Calculations on cadmium silicon phosphide [P$\bar{4}$m2] with r²SCAN+rVV10 yield a bulk elastic modulus of 85 GPa. Experiment gives CdSiP2 (chalcopyrite, I-42d) a bulk modulus of 97 GPa.